Compound, Case, Theory, Remark, Electron affinity [eV]
InAgI2, "two-dimensional (2D) nanosheet, uniaxial Δa/a0 = +1.6% at fixed transverse dimensions, with a the shortest lattice vector", HSE06@PBE, -, 3.20
PbMgO2, "two-dimensional (2D) nanosheet, under an in-plane biaxial strain of -1.5%", rSCAN, doubtful, 1.28
GaInSSe, two-dimensional (2D) nanosheet, SCAN, doubtful, 3.90
GeSnS2Se2, "two-dimensional (2D) nanosheet, uniaxial strain εxx = -2.4%, x ∥ shortest lattice vector", PBEsol, -, 5.53
germanium monoselenide, two-dimensional (2D) nanosheet, rev-vdW-DF2, -, 3.58
InI, sheet, PW91, -, 2.80
TiMnCl6, "two-dimensional (2D) nanosheet, under an in-plane biaxial strain of +2.4%", HSEsol, -, 5.37
Zn3CdO4, two-dimensional (2D) nanosheet, HSE06@PBE, doubtful, 4.09
W2S3Se, two-dimensional (2D) nanosheet, PBE, doubtful, 3.57
indium monosulfide, "two-dimensional (2D) nanosheet, under an in-plane biaxial strain of +3%", PBE, -, 4.99
C, "sheet, +1.2% uniaxial strain in its plane, at right angles to a shortest lattice vector", SCAN, -, 4.26
cuprous chloride, two-dimensional (2D) nanosheet, HSE06, -, 3.39